Calculated properties

[DFT-PBE] TiAl4C4 (space group #164), +3% uniaxial strain parallel to [1-100]: volume = 11.4 A^3/atom